{"formula": "Sc2Cr3Si4", "sg": "Pnma, orthorhombic", "case": "wavelength: 250, thickness: 10", "xc": "r2SCAN", "least plasma energy over polarisations [eV]": 0.79, "ratio of the second-greatest to the greatest of the three principal plasma energies": 0.74, "reflectance at 250 nm [%]": 39, "plasmonic quality −ε1/ε2 at 250 nm": 0.00, "lightness L*": 75, "redness a*": 1}
{"formula": "IrAl4Ge", "sg": "I4/mcm, tetragonal", "xc": "r2SCAN", "formation energy [eV/atom]": -0.3}
{"formula": "InAlO3", "sg": "P63/mmc, hexagonal", "xc": "a calculation of effective masses (r2SCAN on HSE06's structure, without spin-orbit coupling)", "mean hole mass [mₑ]": 2.01, "density-of-states mass of the electrons [mₑ]": 0.30, "electron mass in the lightest direction [mₑ]": 0.30, "electron mass in the heaviest direction [mₑ]": 0.31, "electrons' distance to the next band at their edge [eV]": 1.77, "density-of-states mass of the holes [mₑ]": 6.20}
{"formula": "Cs2NaAlCl6", "sg": "Fm-3m, cubic", "xc": "PBEsol", "volume [Å³/atom]": 27}
{"formula": "Li2Hg2GePo5", "sg": "C2, monoclinic", "xc": "HSE06", "calculated least direct gap [eV]": 0.53, "density [g/cm³]": 7.27}
{"formula": "indium(III) fluoride", "sg": "Pm-3m, cubic", "xc": "r2SCAN", "electronic permittivity": 2.02, "lowest optical vibration at Γ [cm⁻¹]": 115, "highest vibration at Γ, with the longitudinal shift [cm⁻¹]": 628}
{"formula": "stannous oxide", "sg": "Pbca, orthorhombic", "xc": "r2SCAN", "electron effective mass [m_e]": 0.61}
{"formula": "Li2CaTiO4", "sg": "I-42m", "xc": "r2SCAN", "static dielectric constant": 11}